Computed values

interstitial hydrogen just below the Al/Ru-terminated (110) surface of RuAl, energetically most favourable site up to 2.15 Å into the slab, at 1.3 H atoms per square nanometre | rev-vdW-DF2 | vibrational wavenumber of H in the frozen host (lowest of its three modes): 769 1/cm | H vib. freq. (fixed host, 2nd highest of 3 modes): 1122 1/cm | vibrational wavenumber of H in the frozen host (highest of its three modes): 1330 1/cm